1. cesium hydrogen sulfide (P2₁/m, #11), (110) slab: r2SCAN+rVV10 γ_surf 0.16 J m⁻²
2. PbGeS₂ (P2₁/c, #14), (010) slab: r2SCAN+rVV10 valence band maximum below the vacuum level 4.90 eV
3. In₃AgSc₄ (P4/mmm, #123): r²SCAN (remark: the magnetic order is undecided) magnetic moment per atom 0.00 μB per atom
4. LiGa (Fd-3m), (111) surface: r²SCAN γ_surf 0.59 J m⁻²